We ran rev-vdW-DF2 on RuOF₄ on O-precovered Ru(0001) (9.8 O/nm²) (simulation cell of 1.02 nm² in the surface plane) (remark: the layer rearranges into a higher form than its reference, and a lower one may exist) and found that its shortest bond from adsorbate Ru to surface Ru is 2.49 Å, its shortest bond from adsorbate F to surface Ru is 2.13 Å, its shortest bond from adsorbate O to surface Ru is 1.99 Å, its longest Ru-F bond length within the adsorbate is 2.03 Å and its Ru-O bond length within the adsorbate is 2.10 Å.